{"compound": "K2ZrSnTe4", "space_group": "P2/m", "method": "r2SCAN+rVV10", "lightness (L*)": 60, "a* value": 1, "b* value": 2, "chroma (C*ab)": 2}
{"compound": "Ba2Pt4Ga3Sn", "space_group": "P-4m2", "method": "r²SCAN", "lightness (L*)": 84, "a* value": -4, "b* value": 18, "chroma (C*ab)": 18}
{"compound": "Ta3AlB8", "space_group": "P6/mmm", "method": "r²SCAN", "lightness (L*)": 80, "a* value": 3, "b* value": 7, "chroma (C*ab)": 7}
{"compound": "CaNi2SiAs", "space_group": "I4mm", "method": "r²SCAN", "lightness (L*)": 67, "a* value": 1, "b* value": -5, "chroma (C*ab)": 6}
{"compound": "Hf3AlO", "space_group": "Cmcm", "method": "r²SCAN", "lightness (L*)": 75, "a* value": -1, "b* value": 2, "chroma (C*ab)": 2}
{"compound": "Ca2Zn12Al5", "space_group": "R-3m", "method": "r²SCAN", "lightness (L*)": 89, "a* value": 0.00, "b* value": -1, "chroma (C*ab)": 1}
{"compound": "La2Pd4GeSi3", "space_group": "P-4m2", "method": "r²SCAN", "lightness (L*)": 75, "a* value": 1, "b* value": 4, "chroma (C*ab)": 4}
{"compound": "AgGa2Al", "space_group": "P3m1", "method": "r²SCAN", "lightness (L*)": 94, "a* value": 1, "b* value": 2, "chroma (C*ab)": 2}
{"compound": "TiIr6Ga5", "space_group": "Immm", "method": "r²SCAN", "lightness (L*)": 77, "a* value": -2, "b* value": 1, "chroma (C*ab)": 2}
{"compound": "YZrNi2P2", "space_group": "P6_3/mmc", "method": "r²SCAN", "lightness (L*)": 68, "a* value": 5, "b* value": -4, "chroma (C*ab)": 6}
{"compound": "ScPd7Si2", "space_group": "I4/mmm", "method": "r²SCAN", "lightness (L*)": 80, "a* value": -1, "b* value": -1, "chroma (C*ab)": 1}
{"compound": "YMgAu4Ga2", "space_group": "R-3m", "method": "r²SCAN", "lightness (L*)": 85, "a* value": 6, "b* value": 10, "chroma (C*ab)": 12}